Computed values

With GGA-PBEsol, we obtain for a S-for-Cl substitution (SCl) in Sr2HFCl2 in P-4m2 (site fraction 1/16) (remark: doubtful: two programs disagree under PBEsol) a highest spin magnetic moment among all atomic sites of 0.538 μ_B.